We ran r²SCAN on an O atom (bonded to 1 Ga and 2 Zn; 3.92 Å from the defect) at an O vacancy (charge +2; the missing O was bonded to 3 Ga; nearest metals Ga at 2.0 Å, Ga at 2.2 Å, Ga at 2.2 Å, Ga at 3.1 Å and Ga at 3.6 Å) in a-GaZnO (Ga:Zn = 5:1) (remark: such values missed their lab check; a learned potential made the glass) and found that its C_Q(¹⁷O) is 5.22 MHz and its EFG asymmetry parameter η is 0.49. When Sr-substituted polar orthorhombic HfO₂ with Sr on 6.25% of cation sites and 3.12% of the O sites vacant to compensate it (Hf₃₀Sr₂O₆₂ SQS supercell, one configuration, matched to the polar phase's (001) plane at +2% biaxial strain, own lowest-energy orientation) is calculated with DFT-LDA (remark: not checked against measurements), the shortest pseudocubic lattice parameter is 4.928 Å, the intermediate axis length of the pseudocubic unit cell is 5.081 Å and the longest pseudocubic lattice parameter is 5.311 Å. When an added O atom (bonded to 1 H at 0.96 Å and 1 Si at 1.68 Å with an angle of 109°; 0.9 Å into the Si from the interface) at a Si dangling bond (backed by three Si, a centre of the Pb family) with added OH (charge 0; 0.7 Å into the Si from the interface) in a stack of (001)Si/Si₄O₅N₂ structure is calculated with PBEsol ΔSCF on HSE06 geometries (remark: atoms' shifts narrowly missed their lab check; one small model of the interface; includes this model's interface dipole), the core-level shift (CLS) of O 1s from its mean binding energy inside the pristine (defect-free) amorphous Si₄O₅N₂ is -0.96 eV, the initial-state contribution to the O 1s core-level shift relative to the mean line position inside defect-free amorphous Si₄O₅N₂ is 0.01 eV and the core-hole screening part of the oxygen 1s XPS peak shift from the mean position inside the defect-free amorphous Si₄O₅N₂ layer is -0.97 eV. When gaseous MoO2(OH)2 is calculated with ωB97X-D3(BJ), the electric dipole magnitude is 2.46 D.